First-principles data

beta-silicon nitride, under uniaxial strain of -2% in the [11̄00] direction by r2SCAN -> average electron effective mass 0.49 m_0 [lab value: Si3N4 (amorphous): electron mass = 0.5 m_e (film, approximate value)]